DFT results

Crystal; Space group; Case; Method; Remark; Result
Nb₄IrPd₃Si₄; Pm, No. 6; neutral point defect V_Si (site 4 of 4), 24-atom cell; DFT-r2SCAN; -; "average outward displacement of the defect's nearest neighbors -0.075 Å; maximum host-atom displacement 0.174 Å"
Si₄GeSn₃; P3m1, No. 156; neutral point defect V_Si (site 3 of 4), 32-atom cell; DFT-r2SCAN; -; "average outward displacement of the defect's nearest neighbors -0.562 Å; maximum host-atom displacement 2.035 Å"
NbVF₆; Fm-3m, No. 225; neutral point defect v_V, 32-atom cell; DFT-r2SCAN; not the ground state; "average outward displacement of the defect's nearest neighbors 0.122 Å; maximum host-atom displacement 0.122 Å"
Sn6Ge9Si; Cm; neutral Sn vacancy (site 1 of 6), 32-atom cell; DFT-r2SCAN; doubtful: a label or description may not fit the structure that was computed; average outward displacement of the defect's nearest neighbors -0.653 Å
NiAl; P-3m1, No. 164; neutral point defect Al_Ni (next to 3 Al and 9 Ni), 54-atom cell; DFT-r2SCAN; -; "average outward displacement of the defect's nearest neighbors 0.030 Å; maximum host-atom displacement 0.134 Å"
GaAl₇As₄Sb₄; R3m, No. 160; neutral point defect Ga_Al (site 3 of 7), 48-atom cell; DFT-r2SCAN; -; "average outward displacement of the defect's nearest neighbors -0.007 Å; maximum host-atom displacement 0.016 Å"
Tl₂MnCl₂Br₄; I4/mmm, No. 139; neutral point defect Cl_Mn, 36-atom cell; DFT-r2SCAN; -; "average outward displacement of the defect's nearest neighbors 0.197 Å; maximum host-atom displacement 0.284 Å"
LuSb2O4Cl; P4/mmm; neutral Sb-on-Lu antisite, 32-atom cell; DFT-r2SCAN; -; "average outward displacement of the defect's nearest neighbors 0.062 Å; maximum host-atom displacement 0.063 Å"
In₅S₈; I-4m2, No. 119; neutral point defect V_S (3-fold site), 26-atom cell; DFT-r2SCAN; -; "average outward displacement of the defect's nearest neighbors 0.314 Å; maximum host-atom displacement 0.336 Å"
Zr₂Ti₂VN₅; R-3m, No. 166; neutral point defect v_Ti, 40-atom cell; DFT-r2SCAN; -; "average outward displacement of the defect's nearest neighbors 0.075 Å; maximum host-atom displacement 0.219 Å"
CrRh₆Sn; P4/mmm, No. 123; neutral point defect V_Sn, 32-atom cell; DFT-r2SCAN; -; "average outward displacement of the defect's nearest neighbors -0.056 Å; maximum host-atom displacement 0.066 Å"
Sc2NS; P63/mmc; neutral N-on-S antisite, 32-atom cell; DFT-r2SCAN; -; "average outward displacement of the defect's nearest neighbors -0.193 Å; maximum host-atom displacement 0.193 Å"
Ge₈S₃Se₅; P1, No. 1; neutral point defect V_Ge (site 6 of 6), 32-atom cell; r²SCAN+rVV10; -; "average outward displacement of the defect's nearest neighbors -0.032 Å; maximum host-atom displacement 0.203 Å"
CuSbS₂; P-1, No. 2; neutral point defect V_S (3-fold site), 32-atom cell; DFT-r2SCAN; -; "average outward displacement of the defect's nearest neighbors 0.121 Å; maximum host-atom displacement 0.979 Å"
Sc₄Ru₂GaSn; R-3m, No. 166; neutral point defect V_Sc (next to 1 Ga, 4 Ru, 6 Sc and 3 Sn), 32-atom cell; DFT-r2SCAN; -; "average outward displacement of the defect's nearest neighbors -0.167 Å; maximum host-atom displacement 1.135 Å"
Cu₆InGa; P-6m2, No. 187; neutral point defect In_Cu (site 1 of 2), 24-atom cell; DFT-r2SCAN; -; "average outward displacement of the defect's nearest neighbors 0.080 Å; maximum host-atom displacement 0.133 Å"
Nb₃Rh; P4/mmm, No. 123; neutral point defect Nb_Rh, 32-atom cell; DFT-r2SCAN; -; "average outward displacement of the defect's nearest neighbors 0.017 Å; maximum host-atom displacement 0.029 Å"
HfRhPdSn; F-43m, No. 216; neutral point defect V_Rh, 32-atom cell; DFT-r2SCAN; -; "average outward displacement of the defect's nearest neighbors -0.014 Å; maximum host-atom displacement 0.058 Å"
InAlPSb; P3m1, No. 156; neutral point defect Sb_In, 36-atom cell; DFT-r2SCAN; -; "average outward displacement of the defect's nearest neighbors 0.163 Å; maximum host-atom displacement 0.431 Å"
Ag₅ZnIn; P4/mmm, No. 123; neutral point defect V_Zn, 28-atom cell; DFT-r2SCAN; -; "average outward displacement of the defect's nearest neighbors -0.116 Å; maximum host-atom displacement 0.116 Å"
Mg₆CoSn₂; P-62m, No. 189; neutral point defect Sn_Mg (13-fold site), 27-atom cell; DFT-PBEsol; -; "average outward displacement of the defect's nearest neighbors 0.052 Å; maximum host-atom displacement 0.473 Å"
Sc₃In₂GaN₆; Amm2, No. 38; neutral point defect V_Sc (site 3 of 3), 24-atom cell; DFT-PBEsol; -; "average outward displacement of the defect's nearest neighbors 0.136 Å; maximum host-atom displacement 0.380 Å"
InGa₄As₂Sb₃; Cm, No. 8; neutral point defect As_Ga (next to 1 As and 3 Sb), 30-atom cell; DFT-PBEsol; -; "average outward displacement of the defect's nearest neighbors 0.117 Å; maximum host-atom displacement 0.145 Å"
YTlSeTe; P-6m2; neutral Se vacancy, 32-atom cell; DFT-HSE06; -; "average outward displacement of the defect's nearest neighbors 0.050 Å; maximum host-atom displacement 0.240 Å"